Computed values

PdAl35N36 in P3m1 was studied in r2SCAN, where its density equals 3.41 g/cm³, its energy above competing phases equals 58 meV/atom and its cohesive energy equals 5.73 eV/atom.